First-principles data

- BiPd4Ni (C2/m): LDA (VWN) electronic density of states near the Fermi level (within about 0.4 eV) 1.020 states/eV per atom